Calculated properties

transition-state theory on HSE06-D3(BJ)//r2SCAN+rVV10 with a ωB97M-V cluster correction gives the etch step (*N)2(*NH)Si(OH) + H2O(g) + H2O(g) → (*N)2Si(OH)2···*NH2 + H2O(g) (H2O adding across the Si-N back bond (to *NH), with a second H2O as the proton's relay) on β-Si3N4(0001) with surface group densities of 6.0 nm⁻² for OH and 6.0 nm⁻² for NH (1.50 nm² cell) (remark: r2SCAN+rVV10 missed its lab check on barriers; a higher saddle may lie on the way; the surface is metastable, as it has a lower form) a common logarithm of the rate coefficient in s⁻¹ for crossing the barrier from the adsorbed state at 25 °C of -38.2, a common logarithm of the rate coefficient in s⁻¹ for crossing the barrier from the adsorbed state at 250 °C of -16.9 and a common logarithm of the rate coefficient in s⁻¹ for crossing the barrier from the adsorbed state at 600 °C of -5.6. G0W0@ωB97X-D3(BJ)//ωB97X-D3(BJ) predicts that gaseous MoOCl(OiPr) (name: chloro(isopropoxo)oxomolybdenum) (remark: not checked against measurements) has a binding energy of occupied level 25, counted from the highest, with levels of like energy grouped of 24.6 eV, a binding energy of occupied level 26, counted from the highest, with levels of like energy grouped of 25.0 eV, a binding energy of occupied level 27, counted from the highest, with levels of like energy grouped of 27.7 eV, a binding energy of occupied level 28, counted from the highest, with levels of like energy grouped of 28.3 eV and a binding energy of occupied level 29, counted from the highest, with levels of like energy grouped of 30.9 eV. LAK with a full core hole on r2SCAN geometries predicts that an O atom (neighbours Ga at 1.92 Å (which has 6 O), In at 2.03 Å (4 O), In at 2.20 Å (6 O); 3.03 Å from the defect) at an O vacancy (charge 0; the missing O was bonded to 1 In and 2 Ga; nearest metals In at 1.3 Å, Ga at 1.6 Å, In at 3.5 Å, Ga at 3.5 Å and Ga at 3.5 Å) in amorphous oxide of In and Ga in the atomic ratio 1:1 (1 eV broadening, energy scale calibrated to ZnO's measured peak) (remark: not checked against measurements; a learned potential made the glass; includes a lasting rearrangement of the glass) has an O K-edge XAS peak cross-section (1st of 3 peaks) of 0.39 Mb, a X-ray absorption cross-section σ at the 2nd of 3 O K-edge peaks of 0.87 Mb and an O K-edge NEXAFS cross section at the 3rd of 3 maxima of 0.74 Mb. HSE06 gives a Sc-on-Sn substitution in rutile O2Sn (space group P4_2/mnm, #136) (charge 0, spin 1/2, about Cs symmetry, nucleus: Sn with 6 O at 2.04 to 2.07 Å, 4.71 Å from the atom with the most spin) (remark: the isotropic part lacks core polarization) a smallest-magnitude ¹¹⁹Sn A-tensor principal component of 12.4 MHz, an intermediate-magnitude principal value of the ¹¹⁹Sn hyperfine tensor of 12.5 MHz and a principal ¹¹⁹Sn hyperfine coupling constant of largest magnitude of 13.3 MHz.